Simulation summary

DFT (r2SCAN) predicts that monoclinic TiPbSi [C2/c] has a magnetization M of 0.00 Bohr magnetons per atom. hybrid DFT (HSE06) predicts that SrGa4O7 [C2/c] (temperature: 300) has a lattice thermal conductivity along the c axis at 300 K (BTE, HSE06) of 6.90 W m⁻¹ K⁻¹. HSE06, on the structure from r2SCANh, of the electrons alone, at long wavelengths predicts that Sc2(SeO3)2(SeO4) [P21/c] has a refractive index from the HSE06 hybrid functional of 1.754 and a HSE06-calculated refractive-index anisotropy Δn of 0.150. Eliashberg theory (on r2SCAN's linear response, with PBEsol's spin-orbit correction) predicts that orthorhombic TaNbCo [Fmmm] has a Sommerfeld coefficient γ (r2SCAN, SOC-corrected where applicable) of 9.20 mJ/(mol K²), an anisotropic Eliashberg T_c (r2SCAN, with any spin-orbit correction) of 2.5 K, a total EPC strength of 0.57, a superconducting transition temperature from isotropic Eliashberg theory of 2.3 K, a clean-limit λ_L (r2SCAN, SOC-corrected where applicable) of 74 nm and a ξ_clean of 105 nm.